With r2SCAN, we obtain for Si dangling bond with three Si back-bonds in the presence of added NH2, near the Si2N2O/Si(001) interface (1.0 Å from interface 2 on the Si side) (remark: one site in one model; the passivant also bonds to other atoms; its depth differs with its charge; this method missed its lab check) a N-H bond length (charge state 0) of 1.016 Å, a harmonic N-H stretch wavenumber (charge state 0) of 3471 cm-1, an anharmonic N-H stretch wavenumber (charge state 0) of 3319 cm-1, a harmonic N-D stretch wavenumber (charge state 0) of 2536 cm-1 and an anharmonic N-D stretch wavenumber (charge state 0) of 2454 cm-1.